- monoclinic Zn2Cd2SeTe3 [C2], in the unit cell of Zn2Cd2STe3: HSE06 avg. NN distance rNN 2.575 Å, mean distance between the selenium site and the 4 closest atoms 2.560 Å
- rhombohedral Zn2In3AlO8 [R-3m]: PBEsol lowest optical phonon frequency at Γ (imaginary shown as negative) 77.03 cm^-1, mean clamped-ion dielectric constant 4.452, directionally averaged lattice thermal conductivity κL at 300 K 12.29 W m⁻¹ K⁻¹, in-plane (⊥ c) lattice thermal conductivity at 300 K 11.92 W m⁻¹ K⁻¹, c-axis lattice thermal conductivity at 300 K 13.04 W m⁻¹ K⁻¹, mean phonon thermal conductivity κph at 300 K, excluding phonon-isotope scattering 12.38 W m⁻¹ K⁻¹